Lu3Co11B4 (P6/mmm): calculated and measured properties

Lattice constant c
- experiment: 9.867 Å (Ce3Co11B4 type, 298 K)
- calculated, PBE: 9.72 Å

Lattice constant a
- experiment: 4.982 Å (Ce3Co11B4 type, 298 K)
- calculated, PBE: 4.968 Å